reaction IrO(hfac)* → Ir(hfac)* + O* on Ir(211), hfac: hexafluoroacetylacetonate / rev-vdW-DF2 / Ir-O distance in the transition state (breaking bond): 2.35 Å / magnitude of the transition state's imaginary frequency (rigid slab): 134 cm-1 / net Bader charge on the adsorbate in the transition state: -1.27 e / zero-point correction to the forward barrier: -0.01 eV